DFT results

[r²SCAN+SOC] Zr2CSi in Pmc21, neutral C-on-Si antisite, 32-atom cell: N(E) within ~0.4 eV of EF = 0.305 states/eV per atom
[AM05] TaSiC2 in R3m, neutral C vacancy (next to 3 Si and 1 Ta), 28-atom cell (remark: doubtful: the average over energy may be far from the value at the Fermi level itself, and can even change the other way): N(E) within ~0.4 eV of EF = 0.359 states/eV per atom
[PBE+D3] Ag in Fm-3m, neutral H interstitial, 27-atom cell (remark: doubtful: the k-mesh, or the interpolation on it, may be too coarse): N(E) within ~0.4 eV of EF = 0.253 states/eV per atom
[PBE] hexagonal gallium arsenide GaAs in P63/mmc, (11-20) surface, 3.8 Å thick (remark: doubtful): N(E) within ~0.4 eV of EF = 0.483 states/eV per atom
[PBE] cubic Ca-Hf-Ir-Zn compound CaHfIrZn in F-43m: N(E) within ~0.4 eV of EF = 0.547 states/eV per atom
[PBEsol] α-Ti in P63/mmc: N(E) within ~0.4 eV of EF = 1.311 states/eV per atom
[WC] HfTi4N5 in R-3m, O substituting for N (site 2 of 3), 20% O: N(E) within ~0.4 eV of EF = 0.425 states/eV per atom
[r²SCAN+rVV10] hexagonal lithium barium nitride LiBa3N in P63/mmc: N(E) within ~0.4 eV of EF = 0.753 states/eV per atom
[PBE] RuIr2NiSi8 in P2/m: N(E) within ~0.4 eV of EF = 0.362 states/eV per atom
[LDA] trigonal yttrium aluminum germanide YAl2Ge2 in P-3m1, neutral Al on the Y site (Al_Y), 30-atom supercell: N(E) within ~0.4 eV of EF = 0.287 states/eV per atom
[LDA] rock-salt ScN, O-on-N substitution (O_N), 1 out of 16: N(E) within ~0.4 eV of EF = 0.070 states/eV per atom
[revTPSS] Pd in Fm-3m (remark: doubtful): N(E) within ~0.4 eV of EF = 1.658 states/eV per atom
[optB88-vdW] trigonal Ta-Ag-Cu compound Ta2AgCu3 in P3m1: N(E) within ~0.4 eV of EF = 0.568 states/eV per atom
[PBEsol] TiSi in Cmmm, Ge substituting for Si, 25% Ge: N(E) within ~0.4 eV of EF = 0.613 states/eV per atom
[WC] cubic Na-Bi compound NaBi3 in Pm-3m: N(E) within ~0.4 eV of EF = 0.540 states/eV per atom
[r2SCAN] cubic Laves phase ZrMo2, Nb-on-Mo substitution (Nb_Mo), 25% Nb substitution: N(E) within ~0.4 eV of EF = 0.735 states/eV per atom